Relaxed structures from a DFT study of Re on In's site in InAlP2 (P-4m2)

They can include metastable forms and reference structures, such as a clean host or a free molecule. Learned potentials proposed many of the starting structures, and made any amorphous part.

A periodic cell (Al12In11P24Re), relaxed in DD-RSH-CAM with forces of up to 0.14 eV/Å left:
48
Lattice="-4.0164 -8.0328 -5.6938 4.0164 -8.0328 5.6938 -8.0328 4.0164 5.6938" pbc="T T T"
Al -6.025 -6.041 -2.895
P -2.018 -12 -1.582
P -6.024 -8.025 -1.57
P -2.011 -8.021 -1.559
P -6.041 -4.032 -1.587
P -2.025 -4.034 -1.584
In -4.011 -12.029 -0.005
In -8.033 -8.018 -0.01
In -4.024 -8.033 0.005
In 0.001 -8.02 0.007
In -8.067 -4.008 -0.022
In -4.028 -4.008 -0.02
In -0.01 -3.966 -0.012
P -0.018 -14.218 1.398
P -0.004 -1.812 1.394
P -8.025 -6.008 1.541
P -4.007 -6.011 1.545
P -8.034 -2.003 1.543
P -4.026 -2.002 1.538
P -4.038 -10.041 1.581
P 0.017 -10.041 1.569
P 0.034 -5.993 1.561
Al -2.006 -10.032 2.846
Al -10.056 -5.979 2.797
Al -6.017 -6.011 2.841
Al -1.989 -6.003 2.838
Al -10.066 -2.026 2.799
Al -6.028 -1.998 2.839
Al -1.997 -1.967 2.793
Al -6.053 -10.036 2.891
P -6.016 -8.008 4.144
P -1.977 -8.014 4.132
P -6.028 -4.004 4.135
P -1.987 -3.976 4.105
P -6.03 0.007 4.133
P -6.21 -12.032 4.278
P 2.169 -8.013 4.26
In -8.037 -8.046 5.685
In -3.997 -8.021 5.691
In 0.036 -8.006 5.705
Re 3.995 -8.015 5.681
In -4.002 -3.993 5.674
P -4.018 -6.004 7.237
P -4.007 -1.992 7.242
P -0.041 -5.992 7.265
Al -5.999 -6.006 8.568
Al -2.05 -5.994 8.581
Al -5.989 -1.993 8.571

A periodic cell (Al12In11P24Re, charge -1, net moment 1 μB), relaxed in DD-RSH-CAM:
48
Lattice="-4.0164 -8.0328 -5.6938 4.0164 -8.0328 5.6938 -8.0328 4.0164 5.6938" pbc="T T T"
Al -2.042 -10.007 -2.866
Al -5.993 -6.041 -2.875
Al -2.042 -6.032 -2.865
P -2 -12.037 -1.58
P -6.042 -4.027 -1.566
P -2.008 -4.008 -1.571
P -6.027 -8.025 -1.544
P -2.005 -8.021 -1.539
In -8.122 -4.006 -0.053
In -3.994 -12.053 -0.005
In -0.004 -12.126 0.023
In -4.018 -8.041 0.015
In 0.002 -8.025 0.02
In -4.018 -3.998 -0.014
In -0.01 -3.913 0.027
P 0.001 -14.253 1.457
P -8.052 -5.998 1.541
P -8.05 -2.013 1.543
P 0.005 -1.78 1.453
P -4.023 -10.056 1.575
P 0.013 -10.059 1.554
P -4.015 -6.013 1.551
P 0.026 -5.988 1.551
P -4.01 -1.992 1.552
Al -1.996 -10.042 2.847
Al -6.039 -6.021 2.836
Al -1.99 -6.019 2.838
Al -6.035 -1.991 2.829
Al -1.971 -1.969 2.815
Al -6.059 -10.07 2.866
P -6.037 -8.033 4.125
P -1.976 -8.026 4.139
P -6.036 -4.005 4.125
P -1.982 -3.995 4.11
P -6.051 0.02 4.122
P -6.24 -12.047 4.22
P 2.199 -8.026 4.216
In -4.013 -8.04 5.672
In 0.088 -8.019 5.669
Re 4 -8.017 5.689
In -4.005 -4.005 5.661
In -4.04 0.024 5.68
P -4.02 -6.021 7.211
P -4.017 -1.997 7.217
P -0.003 -6.02 7.258
Al -2.037 -5.985 8.544
Al -5.997 -5.992 8.553
Al -5.994 -2.028 8.559

A periodic cell (Al12In11P24Re, charge +4), relaxed in DD-RSH-CAM:
48
Lattice="-4.0164 -8.0328 -5.6938 4.0164 -8.0328 5.6938 -8.0328 4.0164 5.6938" pbc="T T T"
Al -6.121 -6.08 -2.833
P -2.035 -12.011 -1.556
P -6.015 -8.056 -1.554
P -2.078 -4.083 -1.584
P -6.058 -4.042 -1.604
P -2.027 -8.056 -1.536
In -4.039 -12.005 -0.002
In -4.028 -8.035 0.029
In -4.071 -4.061 -0.004
Re -0.035 -0.002 0.009
In -7.97 -4.026 0.066
P -0.021 -14.268 1.383
P 0.015 -1.824 1.357
P -8.007 -6.057 1.542
P -8.024 -1.98 1.526
P -4.034 -2.043 1.537
P -4.026 -10.057 1.612
P 0.018 -10.044 1.587
P -4.003 -6.038 1.575
P 0.028 -6.019 1.578
Al -6.042 -9.93 2.831
Al -9.965 -5.989 2.838
Al -6 -5.994 2.849
Al -1.987 -5.995 2.839
Al -9.983 -2.077 2.835
Al -6.034 -2.032 2.839
Al -2.066 -1.976 2.83
Al -2 -10.038 2.856
P -1.939 -8.013 4.108
P -6.025 -4.008 4.14
P -1.966 -3.979 4.09
P -6.016 -0.023 4.145
P -5.974 -8 4.166
P -6.297 -12.036 4.35
P 2.215 -8.045 4.297
In -8.016 -7.95 5.618
In -3.991 -3.991 5.634
In -8.063 -0.086 5.601
In -3.94 -8.007 5.684
In -8.013 -4.016 5.695
In -4.013 -0.017 5.693
In -0.059 -8.03 5.782
P -4.011 -5.982 7.221
P -0.057 -5.966 7.265
P -3.992 -2.034 7.25
Al -5.986 -6.122 8.513
Al -2.067 -6.11 8.525
Al -5.979 -1.921 8.515

A periodic cell (Al12In11P24Re, charge +4), relaxed in DD-RSH-CAM with forces of up to 0.11 eV/Å left:
48
Lattice="-4.0164 -8.0328 -5.6938 4.0164 -8.0328 5.6938 -8.0328 4.0164 5.6938" pbc="T T T"
Al -6.099 -6.074 -2.858
P -2.025 -12 -1.558
P -6.031 -8.055 -1.563
P -2.063 -4.086 -1.582
P -6.082 -4.048 -1.601
P -2.004 -8.049 -1.549
In -4.037 -12.004 -0.03
In -4.021 -8.036 -0.027
In -4.072 -4.058 -0.04
Re -0.024 -0.004 0.006
In -8.007 -4.027 0.059
P -0.021 -14.263 1.409
P 0.007 -1.831 1.392
P -8.007 -6.051 1.543
P -8.024 -1.986 1.528
P -4.035 -2.045 1.546
P 0.026 -10.053 1.592
P -4.032 -10.043 1.63
P -4.002 -6.045 1.594
P 0.038 -6.013 1.581
Al -9.982 -5.987 2.823
Al -1.967 -6 2.844
Al -9.997 -2.072 2.82
Al -6.043 -2.03 2.847
Al -2.044 -1.983 2.814
Al -6.062 -9.951 2.866
Al -1.985 -10.041 2.856
Al -6.018 -6 2.861
P -1.94 -8.019 4.115
P -6.023 -4.009 4.144
P -1.987 -3.979 4.098
P -6.016 -0.025 4.141
P -5.977 -7.998 4.168
P -6.277 -12.037 4.29
P 2.22 -8.043 4.261
In -8.015 -7.966 5.63
In -8.054 -0.067 5.615
In -3.947 -8.013 5.687
In -0.023 -8.025 5.748
In -8.01 -4.019 5.705
In -3.999 -3.998 5.656
In -4.022 -0.011 5.694
P -4.014 -5.995 7.231
P -0.062 -5.964 7.276
P -3.996 -2.026 7.255
Al -5.983 -6.11 8.532
Al -5.978 -1.929 8.537
Al -2.077 -6.089 8.551

A periodic cell (Al12In11P24Re, charge -4), relaxed in DD-RSH-CAM:
48
Lattice="-4.0164 -8.0328 -5.6938 4.0164 -8.0328 5.6938 -8.0328 4.0164 5.6938" pbc="T T T"
Al -2.108 -10.031 -2.91
Al -2.102 -6.024 -2.914
Al -5.962 -5.977 -2.85
P -2.023 -12.089 -1.625
P -2.041 -8.031 -1.576
P -2.033 -3.982 -1.613
P -6.02 -8.015 -1.549
P -6.013 -3.977 -1.529
In -8.184 -3.998 -0.132
In -0.028 -12.221 0.01
In -4.029 -8.058 0.031
In -0.044 -8.039 -0.001
In -4.006 -3.97 0.009
In -0.061 -3.836 0.032
P -0.043 -14.334 1.449
P -0.051 -1.7 1.445
P -0.059 -10.101 1.466
P -8.081 -5.987 1.518
P -0.057 -5.972 1.475
P -8.088 -2.017 1.515
P -4.018 -10.08 1.587
P -4.015 -6.022 1.562
P -4.034 -2.038 1.643
Al -6.068 -6.049 2.817
Al -6.092 -1.995 2.825
Al -1.957 -2.018 2.842
Al -6.087 -10.138 2.875
Al -1.983 -9.978 2.891
Al -1.992 -6.127 2.898
P 2.037 -8.051 3.888
P -6.046 -8.069 4.104
P -1.975 -4.061 4.134
P -6.069 -4.026 4.116
P -6.093 0.035 4.113
P -1.766 -8.053 4.25
P -6.397 -12.038 4.3
In -3.917 -8.072 5.565
Re 3.69 -8.019 5.618
In -4.048 0.04 5.64
In 0.032 -4.071 5.707
In -4.022 -4.035 5.651
In 0.974 -8.007 6.193
P -4.029 -6.072 7.157
P -4.026 -1.992 7.162
P -0.024 -5.961 7.381
Al -6.053 -6.027 8.428
Al -6.05 -2.033 8.443
Al -2.094 -5.919 8.583

A periodic cell (Al12In11P24Re, charge -3, net moment 1 μB), relaxed in DD-RSH-CAM:
48
Lattice="-4.0164 -8.0328 -5.6938 4.0164 -8.0328 5.6938 -8.0328 4.0164 5.6938" pbc="T T T"
P -3.981 -6.291 -4.217
Al -2.065 -10.02 -2.868
Al -5.941 -6.062 -2.887
Al -2.044 -6.035 -2.868
P -1.99 -12.074 -1.589
P -5.999 -4.039 -1.567
P -1.976 -3.997 -1.57
P -6.021 -8.039 -1.528
P -1.997 -8.029 -1.537
In -8.125 -4.006 -0.094
In -4.003 -8.061 0.018
In -0.004 -8.036 0.034
In -3.987 -3.998 -0.015
In -0.018 -12.193 0.062
In -0.01 -3.876 0.073
P 0.007 -10.077 1.542
P -8.065 -5.991 1.536
P -8.049 -2.033 1.542
P 0.002 -1.737 1.48
P -4.009 -10.084 1.568
P -4.02 -6.024 1.552
P 0.013 -6 1.556
P -4.005 -1.997 1.567
Al -6.059 -6.04 2.832
Al -6.039 -1.99 2.831
Al -1.948 -1.981 2.812
Al -6.056 -10.113 2.866
Al -1.989 -10.057 2.851
Al 2.024 -9.991 2.875
Al -2 -6.056 2.851
Al 2.029 -6.101 2.884
P -6.071 -8.058 4.118
P -6.043 -4.019 4.124
P -1.981 -4.028 4.115
P -6.056 0.023 4.131
P -6.234 -12.05 4.215
P -2.004 -8.052 4.166
P 2.189 -8.051 4.223
In -4.049 -8.051 5.677
In 0.109 -8.034 5.66
Re 4.001 -8.035 5.677
In 0.038 -4.059 5.687
In -4.003 -4.028 5.662
In -4.04 0.013 5.69
P -4.027 -6.029 7.221
P -4.028 -2.023 7.219
P 0.021 -6.047 7.271
Al -2.024 -5.968 8.551

A periodic cell (Al12In11P24Re, charge +3, net moment 1 μB), relaxed in DD-RSH-CAM:
48
Lattice="-4.0164 -8.0328 -5.6938 4.0164 -8.0328 5.6938 -8.0328 4.0164 5.6938" pbc="T T T"
Al -6.112 -6.073 -2.848
P -2.039 -12.002 -1.558
P -6.012 -8.056 -1.562
P -2.072 -4.08 -1.584
P -6.067 -4.046 -1.598
P -2.019 -8.049 -1.544
In -4.041 -12.007 0.007
In -4.024 -8.044 0.029
In -4.069 -4.055 -0.002
Re -0.02 -0.002 0.006
In -8.001 -4.027 0.056
P -0.026 -14.264 1.407
P 0.002 -1.827 1.389
P -8.005 -6.049 1.544
P -8.024 -1.99 1.531
P -4.033 -2.037 1.527
P 0.016 -10.052 1.59
P -4.033 -10.048 1.601
P -4.002 -6.036 1.561
P 0.029 -6.015 1.58
Al -9.982 -5.984 2.825
Al -5.997 -6.005 2.849
Al -1.993 -5.997 2.839
Al -9.998 -2.073 2.825
Al -6.029 -2.024 2.843
Al -2.06 -1.984 2.821
Al -6.042 -9.972 2.865
Al -2.011 -10.046 2.854
P -1.935 -8.019 4.107
P -6.021 -4.01 4.137
P -1.979 -3.982 4.101
P -6.015 -0.021 4.141
P -5.975 -8.004 4.158
P -6.274 -12.037 4.276
P 2.226 -8.041 4.263
In -8.015 -7.962 5.616
In -8.057 -0.069 5.607
In -3.945 -8.016 5.684
In -8.011 -4.019 5.695
In -3.996 -3.998 5.655
In -4.011 -0.01 5.691
In -0.039 -8.018 5.78
P -4.011 -5.999 7.233
P -0.058 -5.974 7.262
P -3.991 -2.024 7.257
Al -5.984 -6.105 8.529
Al -5.978 -1.93 8.534
Al -2.063 -6.074 8.557

A periodic cell (Al12In11P24Re, charge -2, net moment 2 μB), relaxed in DD-RSH-CAM:
48
Lattice="-4.0164 -8.0328 -5.6938 4.0164 -8.0328 5.6938 -8.0328 4.0164 5.6938" pbc="T T T"
Al -2.062 -10.02 -2.882
Al -5.967 -6.05 -2.892
Al -2.049 -6.032 -2.882
P -1.996 -12.052 -1.584
P -1.996 -8.027 -1.553
P -6.018 -4.033 -1.573
P -1.992 -4.009 -1.571
P -6.025 -8.036 -1.545
In -8.103 -4.009 -0.061
In -0.011 -12.165 0.048
In -4.006 -8.047 0
In -0.006 -8.03 0.024
In -4.003 -4.005 -0.018
In -0.012 -3.895 0.056
P 0.015 -14.295 1.458
P 0.009 -10.069 1.544
P -8.051 -6.003 1.542
P -4.019 -6.023 1.549
P -8.043 -2.02 1.546
P -0.01 -1.76 1.463
P -4.018 -10.06 1.56
P 0.018 -5.995 1.555
P -4.015 -2.003 1.557
Al -1.996 -10.049 2.845
Al -6.044 -6.03 2.841
Al -1.998 -6.041 2.847
Al -6.034 -1.992 2.838
Al -1.965 -1.986 2.807
Al -6.042 -10.088 2.874
Al 2.015 -9.998 2.88
Al 2.024 -6.076 2.888
P -6.049 -8.042 4.129
P -6.033 -4.012 4.135
P -1.991 -4.017 4.118
P -6.048 0.018 4.137
P -6.188 -12.041 4.221
P -1.999 -8.042 4.153
P 2.167 -8.042 4.233
In -4.031 -8.037 5.687
In 0.088 -8.031 5.669
In -4.002 -4.02 5.68
In 0.026 -4.037 5.684
In -4.03 0.009 5.691
P -4.023 -6.024 7.239
P -4.021 -2.013 7.236
P 0.003 -6.032 7.258
Al -2.019 -5.974 8.562
Re -4.017 -4.015 11.369

A periodic cell (Al12In11P24Re, charge -2), relaxed in DD-RSH-CAM:
48
Lattice="-4.0164 -8.0328 -5.6938 4.0164 -8.0328 5.6938 -8.0328 4.0164 5.6938" pbc="T T T"
Al -5.962 -6.055 -2.868
Al -2.051 -10.016 -2.849
Al -2.044 -6.036 -2.847
P -1.991 -12.069 -1.585
P -6.028 -4.031 -1.563
P -1.991 -3.994 -1.571
P -6.027 -8.033 -1.529
P -2.009 -8.029 -1.52
In -8.135 -4.008 -0.067
In -0.011 -12.153 0.043
In -4.02 -8.054 0.027
In 0.003 -8.033 0.026
In -4.005 -3.998 -0.013
In -0.008 -3.9 0.051
P 0.021 -14.285 1.482
P -8.062 -5.998 1.548
P 0.015 -1.762 1.483
P -4.016 -10.078 1.576
P 0.011 -10.061 1.554
P -4.019 -6.017 1.556
P 0.015 -6.003 1.553
P -8.056 -2.023 1.552
P -4 -1.993 1.562
Al -1.993 -10.051 2.847
Al -6.049 -6.032 2.835
Al -1.996 -6.038 2.843
Al -6.035 -1.993 2.827
Al -1.953 -1.971 2.822
Al -6.064 -10.099 2.861
P -6.054 -8.051 4.117
P -1.993 -8.04 4.147
P -6.036 -4.013 4.123
P -1.975 -4.013 4.109
P -6.058 0.02 4.121
P -6.26 -12.057 4.209
P 2.215 -8.037 4.211
In -4.031 -8.053 5.674
In 0.099 -8.027 5.657
Re 4 -8.026 5.7
In -4.002 -4.015 5.658
In 0.034 -4.045 5.687
In -4.047 0.023 5.685
P -4.015 -6.028 7.203
P -4.021 -2.005 7.208
P 0.021 -6.036 7.268
Al -2.029 -5.978 8.538
Al -5.989 -5.977 8.552
Al -5.996 -2.063 8.556

A periodic cell (Al12In11P24Re, charge +1, net moment 3 μB), relaxed in DD-RSH-CAM:
48
Lattice="-4.0164 -8.0328 -5.6938 4.0164 -8.0328 5.6938 -8.0328 4.0164 5.6938" pbc="T T T"
Al -6.056 -6.055 -2.83
P -2.006 -12.035 -1.559
P -6.079 -4.035 -1.556
P -2.037 -4.035 -1.56
P -6.024 -8.034 -1.53
P -2.009 -8.035 -1.514
In -4.009 -12.042 0.003
In -4.023 -8.044 0.038
In -8.122 -4.019 -0.002
In -4.05 -4.024 0.001
In -0.014 -3.947 -0.014
P -0.003 -14.248 1.514
P -8.036 -6.021 1.547
P -8.042 -2.006 1.537
P -4.017 -2.011 1.546
P 0.009 -1.811 1.502
P -4.024 -10.063 1.59
P 0.014 -10.085 1.56
P -4.008 -6.022 1.563
P 0.03 -5.985 1.551
Al -6.062 -10.024 2.839
Al -6.022 -6.02 2.844
Al -1.984 -6.016 2.839
Al -6.034 -2.009 2.834
Al -2.024 -1.974 2.849
Al -1.998 -10.053 2.856
Al -10.016 -5.989 2.861
Al -10.023 -2.044 2.861
P -6.011 -8.034 4.136
P -1.929 -8.031 4.129
P -6.034 -4.012 4.128
P -1.975 -3.999 4.11
P -6.046 0.002 4.129
P -6.243 -12.057 4.176
P 2.199 -8.039 4.16
In -4.004 -4.008 5.646
In -8.017 -8.099 5.682
In -3.973 -8.045 5.661
In 0.082 -8.029 5.708
Re 3.995 -8.026 5.692
In -8.016 -4.019 5.714
In -4.038 0.014 5.683
P -4.019 -6.025 7.192
P -4.013 -2.008 7.209
P -0.016 -6.013 7.255
Al -5.988 -6.065 8.518
Al -2.055 -6.047 8.516
Al -5.981 -1.977 8.524

A periodic cell (Al12In11P24Re, charge +1, net moment 1 μB), relaxed in DD-RSH-CAM with forces of up to 0.11 eV/Å left:
48
Lattice="-4.0164 -8.0328 -5.6938 4.0164 -8.0328 5.6938 -8.0328 4.0164 5.6938" pbc="T T T"
Al -6.053 -6.058 -2.874
P -2.015 -12.007 -1.564
P -6.02 -8.041 -1.564
P -2.022 -8.041 -1.553
P -2.041 -4.06 -1.572
P -6.056 -4.044 -1.579
In -4.015 -12.031 0.003
In -4.028 -8.045 0.023
In 0.002 -8.036 0.006
In -8.056 -4.029 0.013
In -4.046 -4.031 -0.004
P -0.019 -14.23 1.409
P -0.011 -1.836 1.405
P -8.019 -6.036 1.544
P -8.03 -2.007 1.533
P -4.034 -2.022 1.542
P -4.029 -10.055 1.592
P 0.021 -10.058 1.577
P -4.003 -6.027 1.557
P 0.037 -6.012 1.575
Al -10.032 -5.991 2.806
Al -6.011 -6.017 2.844
Al -1.987 -6.012 2.843
Al -10.042 -2.05 2.808
Al -6.035 -2.017 2.844
Al -2.022 -1.982 2.81
Al -6.05 -10.026 2.878
Al -2.001 -10.049 2.855
P -5.996 -8.017 4.142
P -1.949 -8.027 4.13
P -6.03 -4.016 4.136
P -1.98 -3.99 4.108
P -6.028 -0.012 4.137
P -6.222 -12.044 4.262
P 2.186 -8.035 4.258
In -8.013 -8.03 5.66
In -3.975 -8.027 5.683
In 0.022 -8.023 5.739
Re 4.001 -8.032 5.69
In -4.001 -4.001 5.663
In -8.045 -0.006 5.658
In -4.018 -0.006 5.686
P -4.014 -6.01 7.231
P -4.003 -2.011 7.245
P -0.042 -5.995 7.263
Al -5.989 -6.054 8.558
Al -2.055 -6.035 8.569
Al -5.978 -1.98 8.565
